Calculated properties

Q: What does r2SCAN meta-GGA give for Rb2CaH4 (I4/mmm, No. 139)?
A: The net spin moment is 0.0 μ_B/atom.